DFT results

C2H6Hg (No. 14), at 0.5 GPa | r²SCAN+D3(BJ) | volume per atom: 10.1 Å³ per atom
GeMgO3 (No. 146) | r²SCAN (remark: doubtful) | hole effective mass (harmonic mean over directions): 2.403 mₑ